DFT results

We ran r2SCAN + spin-orbit coupling on rhombohedral Ag3SeO3F3 [No. 146] (remark: The undoped crystal's own electrons and holes change the coefficient by 10 μV/K or more up to 10²¹ per cm³ at 300 K, up to 10²¹ at 600 K and up to 10²¹ at 900 K, and the second set's often at heavier doping and lower temperature too. Those values, of which some even have their sign reversed, hang on the overlap, and on giving electrons and holes the same relaxation time. r2SCAN can close a real gap. HSE06 gives these bands a gap of 0.95 eV; The holes are so heavy that they may hop rather than move in bands, which the calculation assumes) and found that its Seebeck coefficient S of the undoped material at room temperature is -32 μV/K, its Seebeck coefficient S of the undoped material at 600 K is -57 μV/K and its Seebeck coefficient S of the undoped material at 900 K is -72 μV/K.

We ran HSE06 + spin-orbit coupling on tetragonal BeSnSb2 [No. 122] and found that its Seebeck coefficient S of the undoped material at room temperature is 20 μV/K, its Seebeck coefficient S of the undoped material at 600 K is 11 μV/K and its Seebeck coefficient S of the undoped material at 900 K is 12 μV/K.

We ran HSE06 + spin-orbit coupling on BaSn [Cmcm] and found that its Seebeck coefficient S of the undoped material at room temperature is -3 μV/K, its Seebeck coefficient S of the undoped material at 600 K is -6 μV/K and its Seebeck coefficient S of the undoped material at 900 K is -12 μV/K.

When cubic Tl2PtCl6 [No. 225] is calculated with r2SCAN + spin-orbit coupling, the Seebeck coefficient S of the undoped material at 900 K is -488 μV/K.

We ran r2SCAN + spin-orbit coupling on orthorhombic SrCaSn [No. 62] (remark: The undoped crystal's own electrons and holes change the coefficient by 10 μV/K or more up to 10¹⁸ per cm³ at 600 K and up to 10¹⁹ at 900 K, and the second set's often at heavier doping and lower temperature too. Those values, of which some even have their sign reversed, hang on the gap, and on giving electrons and holes the same relaxation time. r2SCAN usually makes a gap too narrow. HSE06 gives these bands a gap of 0.64 eV) and found that its Seebeck coefficient along a at zero doping and T = 300 K is 648 μV/K, its Seebeck coefficient along a at zero doping and T = 600 K is 279 μV/K, its Seebeck coefficient along a at zero doping and T = 900 K is 112 μV/K, its undoped b-axis Seebeck coefficient at room temperature is -932 μV/K, its undoped b-axis Seebeck coefficient at 600 K is -503 μV/K and its undoped b-axis Seebeck coefficient at 900 K is -355 μV/K.

We ran r2SCAN + spin-orbit coupling on tetragonal ordered Hg0.5Cd0.5Te [No. 122] (remark: The undoped crystal's own electrons and holes change the coefficient by 10 μV/K or more up to 10¹⁸ per cm³ at 300 K, up to 10¹⁹ at 600 K and up to 10¹⁹ at 900 K, and the second set's often at heavier doping and lower temperature too. Those values, of which some even have their sign reversed, hang on the gap, and on giving electrons and holes the same relaxation time. r2SCAN usually makes a gap too narrow. HSE06 gives these bands a gap of 0.48 eV) and found that its Seebeck coefficient S of the undoped material at room temperature is -168 μV/K, its Seebeck coefficient S of the undoped material at 600 K is -107 μV/K and its Seebeck coefficient S of the undoped material at 900 K is -87 μV/K.

When BaCaMgSbP [Cmc21] is calculated with r2SCAN + spin-orbit coupling (remark: The undoped crystal's own electrons and holes change the coefficient by 10 μV/K or more up to 10¹⁸ per cm³ at 900 K, and the second set's often at heavier doping and lower temperature too. Those values hang on the gap, and on giving electrons and holes the same relaxation time. r2SCAN usually makes a gap too narrow. HSE06 gives these bands a gap of 1.19 eV), the Seebeck coefficient S of the undoped material at 600 K is -251 μV/K and the Seebeck coefficient S of the undoped material at 900 K is -182 μV/K.

When tetragonal AgCuIn2S4 [No. 121] is calculated with r2SCAN + spin-orbit coupling (remark: The undoped crystal's own electrons and holes change the coefficient by 10 μV/K or more up to 10¹⁹ per cm³ at 600 K and up to 10²⁰ at 900 K, and the second set's often at heavier doping and lower temperature too. Those values, of which some even have their sign reversed, hang on the gap, and on giving electrons and holes the same relaxation time. r2SCAN usually makes a gap too narrow. HSE06 gives these bands a gap of 1.09 eV), the Seebeck coefficient S of the undoped material at room temperature is -393 μV/K, the Seebeck coefficient S of the undoped material at 600 K is -190 μV/K and the Seebeck coefficient S of the undoped material at 900 K is -132 μV/K.